compound	case	functional	remark	E_ads of the molecule (negative = bound) [eV]
a-Al2O3 slab with 7.2 surface OH per nm²	diethylzinc adsorbed, 1.11 nm² surface unit cell	rev-vdW-DF2//r2SCAN+rVV10	not checked against measurements; one patch of a glass that a learned potential made; the slab has a lower form	-0.85
bare TiN(100)	MoOF4 adsorbed on a full inhibitor layer of bis(dimethylamino)dimethylsilane (bound by SiMe2(NMe2)2 → SiC4H12N* + C2H6N*; 1.1 per nm²), 1.78 nm² cell	rev-vdW-DF2//r2SCAN+rVV10	not checked against measurements; its electronic state is in doubt	-4.18
bare W(110) surface	bis(ethylbenzene)molybdenum adsorbed on a full inhibitor layer of acetic acid (bound by AcOH → C2H3O2* + ½ H2; 7.4 per nm²), less one molecule per cell,, 1.48 nm² surface unit cell	rev-vdW-DF2//r2SCAN+rVV10	not checked against measurements	-0.52
bare Cu(111) surface	(cyclopentadienyl)tris(dimethylamido)hafnium adsorbed on a full inhibitor layer of diethyl sulfide (bound by Et2S → C4H9S* + ½ H2; 2.7 per nm²), 1.48 nm² surface unit cell	optB88-vdW//r2SCAN+rVV10	not checked against measurements	-0.94
methylated a-SiO2 slab modeling SiOCH, bearing 2.8 Si-CH3 groups and 1.4 OH groups per nm²	tetrakis(dimethylamido)hafnium adsorbed on a full inhibitor layer of bis(dimethylamino)dimethylsilane (bound by SiMe2(NMe2)2 + H* → SiC4H12N* + C2H7N; 0.7 per nm²), 1.45 nm² surface unit cell	HSE06-D3(BJ)//r2SCAN+rVV10	not checked against measurements; one patch of a glass that a learned potential made; the slab may have a lower form	-0.94
hydroxylated monoclinic ZrO2(-111), with 4.5 bridging OH per nm²	tricarbonyl(trimethylenemethane)ruthenium adsorbed on a full inhibitor layer of (dimethylamino)trimethylsilane (bound by SiMe3(NMe2) + H* → SiC3H9* + C2H7N; 3.0 per nm²), 1.33 nm² cell	HSE06-D3(BJ)//r2SCAN+rVV10	not checked against measurements	-0.50
bare Ru(0001) surface	trichloro(cyclopentadienyl)hafnium adsorbed on a full inhibitor layer of acetylacetone (enol) (bound by Hacac → C5H7O2* + ½ H2; 2.5 per nm²), 1.57 nm² surface unit cell	rev-vdW-DF2//r2SCAN+rVV10	not checked against measurements	-0.64
OH/NH-covered β-Si3N4(0001), with 6.0 OH nm⁻² and 6.0 NH nm⁻²	bis(ethylcyclopentadienyl)ruthenium adsorbed on a full inhibitor layer of bis(dimethylamino)dimethylsilane (bound by SiMe2(NMe2)2 + H* → SiC4H12N* + C2H7N; 2.0 per nm²), less one molecule per cell,, 1.50 nm² surface unit cell	rev-vdW-DF2//r2SCAN+rVV10	not checked against measurements; the slab has a lower form	-1.06
bare Pt(111) surface	tetrakis(dimethylamido)hafnium adsorbed on a full inhibitor layer of 3-hexyne (bound by hexyne → C6H9* + ½ H2; 3.0 per nm²), less one molecule per cell,, 1.67 nm² surface unit cell	r2SCAN+rVV10	not checked against measurements	-1.14
amorphous HfO2 with 6.7 OH per nm²	B2H6 adsorbed, 1.19 nm² cell	optB88-vdW//r2SCAN+rVV10	not checked against measurements; one patch of a glass that a learned potential made	-0.62
θ-TaN(0001), with a full layer of NH in the places of the next N	H2 adsorbed, 0.89 nm² cell	r2SCAN+rVV10	not checked against measurements	-0.06
wurtzite CoO(0001) with 5.7 bridging OH per nm² (a model of cobalt's native oxide)	bis(ethylcyclopentadienyl)ruthenium adsorbed, 1.40 nm² cell	HSE06-D3(BJ)//r2SCAN+rVV10	not checked against measurements	-1.00
a-Ta2O5 slab with 4.7 surface OH per nm²	(2,4-dimethylpentadienyl)(ethylcyclopentadienyl)ruthenium adsorbed, 1.27 nm² surface unit cell	ωB97M-V//r2SCAN+rVV10	not checked against measurements; one patch of a glass that a learned potential made; the slab has a lower form	-1.56
bare Mo(110)	tricarbonyl(trimethylenemethane)ruthenium adsorbed on a full inhibitor layer of bis(dimethylamino)dimethylsilane (bound by SiMe2(NMe2)2 → SiC6H17N2* + ½ H2; 2.0 per nm²), 1.54 nm² cell	r2SCAN+rVV10	not checked against measurements; it binds more strongly between the inhibitors	-0.48
amorphous MoO3 with 4.1 OH per nm² (a model of molybdenum's native oxide)	tetrakis(ethylmethylamido)hafnium adsorbed, 1.46 nm² cell	rev-vdW-DF2//r2SCAN+rVV10	not checked against measurements; an electron probably moves on adsorption; one patch of a glass that a learned potential made	-1.84
amorphous WO3 with 4.1 × 10¹⁴ OH/cm² (model of W native oxide)	MoCl5 adsorbed on a full inhibitor layer of butanethiol (bound by BuSH + OH* → C4H9S* + H2O; 4.1 per nm²), 1.46 nm² surface unit cell	r2SCAN+rVV10	not checked against measurements; one patch of a glass that a learned potential made	-0.67
a-TiO2 slab with 4.1 surface OH per nm²	MoCl5 adsorbed on a full inhibitor layer of butanethiol (bound by BuSH + OH* → C4H9S* + H2O; 2.7 per nm²), 1.46 nm² surface unit cell	rev-vdW-DF2//r2SCAN+rVV10	not checked against measurements; one patch of a glass that a learned potential made	-1.45